Simulation summary

formula & space group & system & functional & result \\
\hline
Ge1 Ir1 Ni1 Si1 & Pmn2$_1$, No. 31 & (100) slab, 3.5 Å film & WC & density of states within about 0.2 eV of the Fermi level 0.557 states/eV per atom \\
C1 La1 Lu1 O1 & R3m, No. 160 & V$_{\mathrm{La}}^{0}$, 28-atom cell & DFT-PBEsol & mean outward shift of the defect site's first shell of neighbours 0.166 Å; largest shift of a host atom 0.195 Å \\
ordered Si$_{0.5}$Ge$_{0.5}$ & R$\bar{3}$m, No. 166 & (10$\bar{1}$0) slab, 6.9 Å film, hydrogen-capped & DFT-r2SCAN & theoretical smallest direct gap 1.713 eV \\
IrCu & P-6m2 & - & DFT-PBEsol & lattice constant a 2.654 Å; lattice constant c 4.276 Å \\